DFT results

Q: What does DFT (PBEsol) give for monoclinic Ca<sub>4</sub>Cd<sub>2</sub>As<sub>2</sub>BiSb (Cm, No. 8)?
A: The calculated E<sub>gap</sub> is 0.50 eV.

Q: What does HSE06 hybrid DFT give for LiScTaCoCu2Al3 (Pm)?
A: The volume is 15.1 A^3/atom.

Q: What does HSE06 hybrid DFT give for Al2SSeTe (P1)?
A: The calculated E<sub>gap</sub> is 2.15 eV.

Q: What does PBEsol+DMFT give for orthorhombic Mn<sub>2</sub>Mo<sub>2</sub>Cr<sub>3</sub>Ru (Pmmm, No. 47) (at p = 9 GPa)?
A: The maximum PM-phase persistent d-shell moment is 2.607 Bohr magnetons and the largest instantaneous d-shell magnetic moment is 3.047 Bohr magnetons.

Task: estimate the r2SCAN meta-GGA result for tetragonal Ag<sub>2</sub>LiSbTe<sub>4</sub> (I-42m, No. 121).
Answer: calculated E<sub>gap</sub> 0.26 eV

Task: estimate the DFT (PBEsol) result for monoclinic PdPt<sub>5</sub> (C2/m, No. 12) (at p = 7.5 GPa).
Answer: volume 14.5 A^3/atom

Task: estimate the SevenNet-l3i5 (machine-learned potential) result for tetragonal TiNiFe<sub>2</sub>Ir<sub>2</sub>Al<sub>2</sub> (P-4m2, No. 115) (remark: not the ground state).
Answer: volume 13.0 A^3/atom

Task: estimate the DFT-LDA result for NbNi2Al5 (I4/mmm).
Answer: density of states N(E) averaged over approximately E<sub>F</sub> ± 0.2 eV 0.294 states/eV per atom

Task: estimate the r2SCAN meta-GGA result for monoclinic Ba<sub>2</sub>Ag<sub>2</sub>TiSe<sub>4</sub>S (Cm, No. 8).
Answer: density of states N(E) averaged over approximately E<sub>F</sub> ± 0.2 eV 0.088 states/eV per atom

Q: What does M08-SO give for tetragonal CO<sub>2</sub> (P4<sub>2</sub>/mnm, No. 136)?
A: The calculated E<sub>g</sub> (direct) is 11.52 eV.

Q: What does r2SCAN meta-GGA give for monoclinic Zr<sub>2</sub>CoGe (P2<sub>1</sub>/m, No. 11) ((010) biaxial strain, ε = -1%)?
A: The volume is 17.6 A^3/atom.

Q: What does DFT (PBEsol) give for orthorhombic Ti<sub>4</sub>Mn<sub>2</sub>Rh<sub>4</sub>Au<sub>2</sub>Al<sub>3</sub>Ga (Fmm2, No. 42) (ε_[010] = +1.5%, uniaxial)?
A: The volume is 14.0 A^3/atom.